At the r2SCAN+rVV10 level, CF3 adsorbed on α-cristobalite SiO2(101) with 4.9 single silanols per nm² (coverage 0.61 per nm², intact) (remark: at best metastable, as a reacted form is lower in r2SCAN+rVV10) shows a d_min(C_ads···Si_surf), nonbonded of 3.52 Å and a largest C-F bond length change upon adsorption of 0.008 Å. According to r2SCAN ΔSCF, an In atom (neighbours O at 2.02, 2.03, 2.04 and 2.06 Å; nearest metal In at 3.14 Å; 2.27 Å from the defect) at an O vacancy (charge +2; the missing O was bonded to 2 In, 1 Ga and 1 Zn; nearest metals In at 2.3 Å, Zn at 2.5 Å, In at 3.0 Å, Ga at 3.3 Å and Ga at 3.4 Å) in InGaZnO4 (amorphous, quench rate = 270 K/ps) (remark: not checked against measurements; a learned potential made the glass; includes a lasting rearrangement of the glass; without the cell's charged background, about 0.2 eV higher per unit of positive charge) has a ΔEB(In 3d) with respect to the pristine-film In average of 0.63 eV.